triclinic C10H9CdNO8 (P-1) by r2SCAN+rVV10 => C 2p orbital occupancy per atom 2.4, band center ε_2p − E_VBM of occupied C states -5.40 eV, O 2p orbital occupancy per atom 4.7, band center ε_2p − E_VBM of occupied O states -2.97 eV
rhombohedral La3Pt8Zn (R3m) by DFT-r2SCAN => La 5d orbital occupancy per atom 2.2, barycentre of the filled part of the La 5d band referenced to the Fermi energy -3.41 eV, La 4f orbital occupancy per atom 0.2, barycentre of the filled part of the La 4f band referenced to the Fermi energy -2.56 eV, Pt 5d orbital occupancy per atom 8.9, barycentre of the filled part of the Pt 5d band referenced to the Fermi energy -3.43 eV